Simulation summary

r²SCAN+rVV10 run on W2SSeTe2 (#156), neutral tungsten vacancy (VW) (next to 3 S and 3 Te), 24-atom simulation cell, with respect to the elemental phases finished: formation energy = 3.2 eV
DFT (PBEsol) run on In4BAs2Sb3 (#8), neutral indium vacancy (VIn) (next to 1 As and 3 Sb), 30-atom simulation cell, with respect to the elemental phases finished: formation energy = 1.1 eV
DFT (PBEsol) run on ordered Sn0.125Ge0.75Si0.125 (#156), neutral tin vacancy (VSn), 32-atom simulation cell, with respect to the elemental phases (remark: doubtful) finished: formation energy = 1.7 eV
DFT (r2SCAN) run on Sc2InAlO6 (#146), neutral hydrogen in an interstitial position (H(i)), 40-atom simulation cell, with respect to the elemental phases finished: formation energy = 2.7 eV
DFT (PBE) run on HfZr2TiO8 (#111), neutral titanium-on-zirconium antisite (TiZr), 24-atom simulation cell, with respect to the elemental phases finished: formation energy = 1.8 eV
MACE-MPA-0 (machine-learned potential) run on Pt5InP (#123), neutral oxygen in an interstitial position (O(i)), 28-atom simulation cell, with respect to the elemental phases finished: formation energy = 1.2 eV
DFT (r2SCAN) run on W2MoSi6 (#21), neutral molybdenum vacancy (VMo), 36-atom simulation cell, with respect to the elemental phases (remark: doubtful: it includes the strain energy of another functional's geometry) finished: formation energy = 2.9 eV
r²SCAN+D3(BJ)-ATM+SOC run on Mo3S4SeTe (#8), neutral interstitial tellurium (Te(i)), 27-atom simulation cell, with respect to the elemental phases (remark: doubtful: it includes the strain energy of another functional's geometry) finished: formation energy = 5.0 eV
LAK run on WMoS3Te (#156), neutral tungsten-on-molybdenum antisite (WMo) (site 2 of 2), 48-atom simulation cell, with respect to the elemental phases (remark: doubtful: it includes the strain energy of another functional's geometry) finished: formation energy = 0.2 eV
r²SCAN+D4 run on In2Ga3AlN6 (#156), neutral indium vacancy (VIn) (site 1 of 2), 36-atom simulation cell, with respect to the elemental phases finished: formation energy = 6.0 eV
SevenNet-0 (machine-learned potential) run on Sc2TiSiO7 (#8), neutral oxygen vacancy (VO) (site 3 of 5), 33-atom simulation cell, with respect to the elemental phases finished: formation energy = 5.9 eV
DFT (PBEsol) run on Be2Ir4GaAl (#166), neutral beryllium vacancy (VBe), 32-atom simulation cell, with respect to the elemental phases finished: formation energy = 2.9 eV